Simulation summary

[r²SCAN] Ag8 Ga1 In2 [#12]: calculated band gap = 0.00 eV